First-principles data

Calculations on C-for-Se substitution in a freestanding 2H-phase MoSe₂ monolayer with r2SCAN+rVV10 yield a most stable charge with Fermi level in mid gap of 0.00 e.